{"formula": "free-standing α-Al₂O₃(0001) slab (corundum, R3̄c) with 8 cation layers", "case": "indexed with a = 4.8 Å, b = 4.8 Å, c = 13.0 Å, clean slab biaxially strained by +2%", "xc": "LDA on r²SCAN+rVV10 geometries", "remark": "not checked against measurements", "surface energy σ (mean of both faces, relative to the equally strained crystal) [J m-2]": 1.8, "energy relative to the bulk α (corundum, R-3c) phase without strain [meV per cation]": 319.5, "energy of the equally strained crystal that it was cut from relative to the bulk α (corundum, R-3c) phase without strain [meV per cation]": 36.6, "absolute difference in E_vac between the top and bottom surfaces [eV]": 0.01}
{"formula": "freestanding Hf₀.₅Zr₀.₅O₂ membrane with (110) faces and 8 cation layers, derived from the tetragonal P42/nmc polymorph", "case": "indices based on a 3.6 × 3.6 × 5.2 Å unit cell, layered Hf/Zr ordering, bare surfaces", "xc": "r²SCAN+rVV10", "remark": "not checked against measurements; it may have no barrier to the lower form; only metastable", "surface energy σ (mean of both faces) [J m-2]": 2.1, "excess energy over the monoclinic bulk crystal (space group P21/c) [meV per cation]": 516.5, "relative energy (vs. this slab's lowest-energy structure found) [meV per cation]": 89, "absolute difference in E_vac between the top and bottom surfaces [eV]": 0.01}
{"formula": "a free-standing (111) film of 2 cation layers cut from monoclinic (P21/c) HfO2", "case": "with 4 H2O taken up on each face per 49 Å² cell", "xc": "PBEsol on r²SCAN+rVV10 geometries", "remark": "the same calculation in r2SCAN+rVV10 missed its lab check", "surface energy σ (mean of both faces, relative to the crystal and free H2O at 0 K) [J m-2]": -0.2, "integral adsorption energy per H₂O, starting from the uncovered film (negative for exothermic uptake) [eV]": -1.226}
{"formula": "slab model of the monoclinic ZrO₂ (111) surface (P21/c, free-standing, 3 cation layers)", "case": "surface loading of 4 H₂O for every 49 Å² of each face", "xc": "r²SCAN on r²SCAN+rVV10 geometries", "remark": "the same calculation in r2SCAN+rVV10 missed its lab check", "surface energy σ (mean of both faces, relative to the crystal and free H2O at 0 K) [J m-2]": -0.2, "integral adsorption energy per H₂O, starting from the uncovered film (negative for exothermic uptake) [eV]": -1.174}
{"formula": "Ru", "sg": "P63/mmc", "case": "(6-1-50) surface, unreconstructed, terrace ending in a close pair of planes, vicinal to (10-10), second lowest-energy edge termination in PBEsol, whose least coordinated atom is Ru with 5 neighbours", "xc": "LDA on rescaled PBEsol geometries", "remark": "not checked against measurements", "surface energy σ [J m-2]": 3.8}
{"formula": "NiSi₂(331) surface", "sg": "Fm3̄m", "case": "outer planes as cut: Si/Si/Ni/Si at depths of 0.0/0.6/0.9/1.2 Å", "xc": "rev-vdW-DF2", "remark": "not checked against measurements; in this method the crystal is unstable against its neighbouring phases", "surface energy σ (at mid-range chemical potentials) [J m-2]": 1.4, "surface energy σ (Si-poor limit) [J m-2]": 1.4, "surface energy σ (Si-rich limit) [J m-2]": 1.4}
{"formula": "TiSi(201) surface", "sg": "Pnma", "case": "outer planes as cut: TiSi/Si/Si/TiSi at depths of 0.0/0.6/0.9/1.5 Å, axes: 6.5 × 3.6 × 5.0 Å", "xc": "optB88-vdW//rev-vdW-DF2", "remark": "not checked against measurements", "surface energy σ (at mid-range chemical potentials) [J m-2]": 2.5}
{"formula": "Ir", "sg": "Fm3̄m", "case": "(5 1̄ 1) facet, non-reconstructed, misoriented from the (100) plane", "xc": "r²SCAN+rVV10 on rescaled PBEsol geometries", "remark": "not checked against measurements", "surface energy σ [J m-2]": 3.6}
{"formula": "a free-standing (110) film of 4 cation layers cut from rutile (P42/mnm) GeO2", "case": "2×1 cell, with 1 H2O taken up on each face per 36 Å² cell", "xc": "PBEsol on r²SCAN+rVV10 geometries", "remark": "the same calculation in r2SCAN+rVV10 missed its lab check", "surface energy σ (mean of both faces, relative to the crystal and free H2O at 0 K) [J m-2]": 0.4, "integral adsorption energy per H₂O, starting from the uncovered film (negative for exothermic uptake) [eV]": -1.318}
{"formula": "MoSi₂", "case": "(3 2 3̄) facet, C11b structure, unreconstructed, vicinal to (110)", "xc": "RPBE on rescaled PBEsol geometries", "remark": "not checked against measurements", "surface energy σ [J m-2]": 2.2}
{"formula": "freestanding anatase (I41/amd) TiO₂ (112) slab with 4 cation layers", "case": "no adsorbates", "xc": "r²SCAN on r²SCAN+rVV10 geometries", "remark": "not checked against measurements", "surface energy σ (mean of both faces) [J m-2]": 1.0, "absolute difference in E_vac between the top and bottom surfaces [eV]": 0.00}
{"formula": "ZrSi₂(110) surface", "sg": "Cmcm", "case": "outer planes as cut: Si/Si/Si/Si at depths of 0.0/0.7/1.1/1.8 Å, axes: 3.7 × 14.8 × 3.7 Å", "xc": "RPBE//rev-vdW-DF2", "remark": "not checked against measurements", "surface energy σ (at mid-range chemical potentials) [J m-2]": 1.6}